We ran rev-vdW-DF2 on r2SCAN+rVV10 geometries on one In atom on free-standing graphene with a single C vacancy, at 6% biaxial tension (remark: the same calculation in r2SCAN+rVV10 missed its lab check) and found that its depth of the deepest binding site below the free-atom energy (positive if bound) is 3.72 eV and its transition-state energy relative to the isolated atom, for passage through the sheet is -3.18 eV. We ran RPBE on r2SCAN+rVV10 geometries on a single Cu atom on free-standing 1L 1H-MoS2 with one S vacancy in the upper face at ε = +2% (biaxial tension) (remark: the same calculation in r2SCAN+rVV10 missed its lab check) and found that its depth of the deepest binding site below the free-atom energy (positive if bound) is 2.41 eV, its transition-state energy relative to the isolated atom, for passage through the sheet is 1.61 eV, its energy of the most strongly bound site measured from the adatom state on the pristine sheet is -1.59 eV and its energy at the through-sheet saddle point with respect to an adatom on the defect-free sheet is 2.43 eV. When the B-B pair (interstitial B) in Cu in Fm-3m (108-site supercell) is calculated with PBEsol on rescaled r2SCAN geometries (remark: not checked against measurements; the lone B has another site of nearly the same energy; the interaction reaches far, so further shells and periodic images may matter), the binding energy of the lowest-energy configuration found (positive = attractive) is 0.365 eV. When lone lead atom on a free-standing one-layer 1H-MoS2 membrane with one vacant S column (two S atoms missing) is calculated with rev-vdW-DF2 on r2SCAN+rVV10 geometries (remark: the same calculation in r2SCAN+rVV10 missed its lab check), the depth of the deepest binding site below the free-atom energy (positive if bound) is 3.05 eV, the transition-state energy relative to the isolated atom, for passage through the sheet is 1.53 eV, the energy of the most strongly bound site measured from the adatom state on the pristine sheet is -1.89 eV and the energy at the through-sheet saddle point with respect to an adatom on the defect-free sheet is 2.69 eV. When Ni single atom + V_S(top) in free-standing 1T-TiS2 monolayer is calculated with r2SCAN+rVV10 (remark: this method missed its lab check), the depth of the deepest binding site below the free-atom energy (positive if bound) is 4.67 eV, the transition-state energy relative to the isolated atom, for passage through the sheet is -2.84 eV, the energy at the most stable site relative to bulk Ni is 0.17 eV, the ΔE_TS for passing through the sheet (ref. bulk Ni) is 2.01 eV, the energy of the most strongly bound site measured from the adatom state on the pristine sheet is -0.05 eV and the energy at the through-sheet saddle point with respect to an adatom on the defect-free sheet is 1.79 eV. When lone gold adatom on suspended monolayer 1H-MoTe2 with one oxygen dopant replacing an Te atom of the upper face is calculated with RPBE on r2SCAN+rVV10 geometries (remark: the same calculation in r2SCAN+rVV10 missed its lab check; a site away from the opening is lower), the depth of the deepest binding site below the free-atom energy (positive if bound) is 0.64 eV and the energy of the most strongly bound site measured from the adatom state on the pristine sheet is 0.01 eV. We ran rev-vdW-DF2 on r2SCAN+rVV10 geometries on one Pd atom on free-standing pristine monolayer WSe2 in the 1H phase, under 2% biaxial tension (remark: the same calculation in r2SCAN+rVV10 missed its lab check) and found that its depth of the deepest binding site below the free-atom energy (positive if bound) is 2.10 eV and its transition-state energy relative to the isolated atom, for passage through the sheet is 0.66 eV. We ran rev-vdW-DF2 on r2SCAN+rVV10 geometries on lone tantalum atom on a free-standing one-layer 1H-MoS2 membrane with one missing S atom in the top face (remark: the same calculation in r2SCAN+rVV10 missed its lab check; a lower state that displaces an atom of the sheet isn't counted) and found that its depth of the deepest binding site below the free-atom energy (positive if bound) is 6.22 eV and its energy of the most strongly bound site measured from the adatom state on the pristine sheet is -3.05 eV.